* Al2TaRu3 (P4/mmm): PBEsol calculated band-gap energy 0.00 eV
* Sr2HfZrO6 (No. 14): r2SCAN calculated band-gap energy 4.41 eV
* SbVP2Cl2 (No. 187): LDA calculated band-gap energy 0.00 eV
* Ca3SbPO8 (No. 160): PBEsol calculated band-gap energy 3.01 eV